Computed values

[HSE06] In3Al4Sb7 (R3m) (remark: doubtful: it includes the strain energy of another functional's geometry): energy of formation = -0.24 eV per atom
[rMS-RPBEl] Ru2Ir2Co (Immm) (remark: doubtful: it includes the strain energy of another functional's geometry): energy of formation = 0.05 eV per atom